Calculated properties

* Er3Ni6Si2 [Im-3m], (110) surface: DFT-r2SCAN r²SCAN adsorption energy of H -1.418 eV, E_ads of CO (r2SCAN) -2.53 eV, r²SCAN adsorption energy difference ΔE_H − ΔE_CO 1.11 eV
* Pb7Sn24BTe32 [R3m]: HSEsol heat of formation -0.26 eV/atom
* Ca16SnSi7O32 [P1], NSP calculation: DFT-r2SCAN crystal density 3.47 g cm⁻³, cohesive energy per atom 6.07 eV/atom
* SrCaO2 [Pnma], (102) surface: DFT-r2SCAN valence band maximum below the vacuum level 3.61 eV